DFT results

Crystal	System	Functional	Remark	Mean length of the stretching bonds [Å]
OH-terminated α-cristobalite SiO$_2$(101) with 4.9 single Si-OH groups per nm²	band of the symmetric Si-O stretch of O bonded to C and Si (mixed with the skeletal bend at Si bonded to C and three O; the higher in wavenumber of 2 such; one mode per cell) at the reacting site after the step O-H* + SiPh(OMe)3 → O-SiPh(OMe)2* + MeOH, supercell cross-section 1.6 nm²	rev-vdW-DF2	the product may have lower forms	1.654
H-terminated Si(001)-(2×1)	band of the Si-H stretch of SiH bonded to three Si (one mode per cell) at the reacting site before the step BH3(g) + H* → BH2* + H2(g) (at a surface Ge atom next to Si), supercell cross-section 2.4 nm²	DFT (PBEsol)	-	1.506